- L12 Rh₃Nb, crystal structure from r2SCAN: LAK ρ₀λ product (constant mean free path approximation) 9.53 ×10⁻¹⁶ Ω m²
- Ru₂YP₂ (I4/mmm), crystal structure from r2SCAN: LAK product of bulk resistivity and electron mean free path for current along a, with constant mean free path 20.1 ×10⁻¹⁶ Ω m², product of bulk resistivity and electron mean free path for current along c, with constant mean free path 11.5 ×10⁻¹⁶ Ω m², ρ·λ (constant-MFP model, with ρ taken as 3/Tr σ) 16.1 ×10⁻¹⁶ Ω m²
- NiPt₂Ge (Fmmm), structure optimized with r2SCAN, axes chosen so that c > b > a: DFT (r2SCAN) product of bulk resistivity and electron mean free path for current along a, with constant mean free path 52.8 ×10⁻¹⁶ Ω m², b-axis ρ₀λ figure of merit in the constant-mean-free-path approximation 41.8 ×10⁻¹⁶ Ω m², product of bulk resistivity and electron mean free path for current along c, with constant mean free path 48.5 ×10⁻¹⁶ Ω m², ρ·λ (constant-MFP model, with ρ taken as 3/Tr σ) 47.2 ×10⁻¹⁶ Ω m²
- Rh₂Y₃Si₃ (Cmcm), structure optimized with r2SCAN, axes chosen so that c > b > a: LAK product of bulk resistivity and electron mean free path for current along a, with constant mean free path 19.3 ×10⁻¹⁶ Ω m², b-axis ρ₀λ figure of merit in the constant-mean-free-path approximation 34.9 ×10⁻¹⁶ Ω m², product of bulk resistivity and electron mean free path for current along c, with constant mean free path 39.4 ×10⁻¹⁶ Ω m², ρ·λ (constant-MFP model, with ρ taken as 3/Tr σ) 28.4 ×10⁻¹⁶ Ω m²
- alpha-Zr (P63/mmc), r2SCAN structure: LAK product of bulk resistivity and electron mean free path for current along a, with constant mean free path 16.6 ×10⁻¹⁶ Ω m², product of bulk resistivity and electron mean free path for current along c, with constant mean free path 12.5 ×10⁻¹⁶ Ω m², ρ·λ (constant-MFP model, with ρ taken as 3/Tr σ) 15.0 ×10⁻¹⁶ Ω m²
- TiP-type HfAs, crystal structure from r2SCAN: hybrid DFT (HSE06) product of bulk resistivity and electron mean free path for current along a, with constant mean free path 24.9 ×10⁻¹⁶ Ω m², product of bulk resistivity and electron mean free path for current along c, with constant mean free path 40.5 ×10⁻¹⁶ Ω m², ρ·λ (constant-MFP model, with ρ taken as 3/Tr σ) 28.5 ×10⁻¹⁶ Ω m²
- Au (Fm-3m): DFT (r2SCAN) (remark: not checked against measurements) ρ₀λ product (constant mean free path approximation) 8.52 ×10⁻¹⁶ Ω m²
- Pb₂Y (Cmcm), r2SCAN-relaxed structure, c < a < b: DFT-PBEsol product of bulk resistivity and electron mean free path for current along a, with constant mean free path 17.3 ×10⁻¹⁶ Ω m², b-axis ρ₀λ figure of merit in the constant-mean-free-path approximation 19.2 ×10⁻¹⁶ Ω m², product of bulk resistivity and electron mean free path for current along c, with constant mean free path 11.4 ×10⁻¹⁶ Ω m², ρ·λ (constant-MFP model, with ρ taken as 3/Tr σ) 15.2 ×10⁻¹⁶ Ω m²
- Y2Cu2In (P4/mbm), r2SCAN structure: DFT-PBEsol product of bulk resistivity and electron mean free path for current along a, with constant mean free path 16.8 ×10⁻¹⁶ Ω m², product of bulk resistivity and electron mean free path for current along c, with constant mean free path 9.68 ×10⁻¹⁶ Ω m², ρ·λ (constant-MFP model, with ρ taken as 3/Tr σ) 13.5 ×10⁻¹⁶ Ω m²
- CaCu2Ge2 (I4/mmm), r2SCAN structure: DFT (r2SCAN) product of bulk resistivity and electron mean free path for current along a, with constant mean free path 14.7 ×10⁻¹⁶ Ω m², product of bulk resistivity and electron mean free path for current along c, with constant mean free path 9.64 ×10⁻¹⁶ Ω m², ρ·λ (constant-MFP model, with ρ taken as 3/Tr σ) 12.5 ×10⁻¹⁶ Ω m²
- Ga₇Cs (R3̄m), crystal structure from r2SCAN: r²SCAN + SOC product of bulk resistivity and electron mean free path for current along a, with constant mean free path 35.7 ×10⁻¹⁶ Ω m², product of bulk resistivity and electron mean free path for current along c, with constant mean free path 202 ×10⁻¹⁶ Ω m², ρ·λ (constant-MFP model, with ρ taken as 3/Tr σ) 49.2 ×10⁻¹⁶ Ω m²
- In₂RhLi (Fm3̄m): DFT (r2SCAN) (remark: not checked against measurements) ρ₀λ product (constant mean free path approximation) 9.47 ×10⁻¹⁶ Ω m²
- CdBa (Pm3̄m), crystal structure from r2SCAN: DFT (r2SCAN) ρ₀λ product (constant mean free path approximation) 15.8 ×10⁻¹⁶ Ω m²
- Fe3C-type Pd₃Si, r2SCAN-relaxed structure, c < a < b: DFT (r2SCAN) product of bulk resistivity and electron mean free path for current along a, with constant mean free path 31.6 ×10⁻¹⁶ Ω m², b-axis ρ₀λ figure of merit in the constant-mean-free-path approximation 27.1 ×10⁻¹⁶ Ω m², product of bulk resistivity and electron mean free path for current along c, with constant mean free path 34.3 ×10⁻¹⁶ Ω m², ρ·λ (constant-MFP model, with ρ taken as 3/Tr σ) 30.7 ×10⁻¹⁶ Ω m²
- C15 Al2Sc (Fd-3m): LAK (remark: not checked against measurements) ρ₀λ product (constant mean free path approximation) 13.8 ×10⁻¹⁶ Ω m²
- Au₂Y₃ (P4/mbm), crystal structure from r2SCAN: hybrid DFT (HSE06) product of bulk resistivity and electron mean free path for current along a, with constant mean free path 29.3 ×10⁻¹⁶ Ω m², product of bulk resistivity and electron mean free path for current along c, with constant mean free path 20.0 ×10⁻¹⁶ Ω m², ρ·λ (constant-MFP model, with ρ taken as 3/Tr σ) 25.3 ×10⁻¹⁶ Ω m²